formula & case & theory & remark & IR intensity per cell with the field normal to the surface [km/mol] \\
\hline
dimerized Si(100)-(2×1) slab with one Si–OH and one Si–H bond per dimer (all Si–OH on the same side of the row) & band of the antisymmetric deformation of CH3 bonded to N (mixed with the antisymmetric deformation of CH3 bonded to C; the lower in wavenumber of 2 such; 3 modes per cell) at the reacting site after the step O-H* + Hf(NEtMe)4 → O-Hf(NEtMe)3* + HNEtMe, 1.2 nm² cell & rev-vdW-DF2 & not checked against measurements; the product may have lower forms & 5.1 \\
α-cristobalite SiO2(101) with 4.9 single silanols per nm² & band of the O-H stretch of OH bonded to Hf (the higher in wavenumber of 2 such; one mode per cell) at the reacting site after the step Hf-O-H* + SiH3(NiPr2) → Hf-O-SiH3* + HNiPr2 (earlier: HfCl4 binds at O-H and loses Cl as HCl, then H2O replaces the grafted group's Cl with OH, releasing HCl (three times)), 1.6 nm² cell & rev-vdW-DF2 & not checked against measurements; the product may have lower forms & 1.0 \\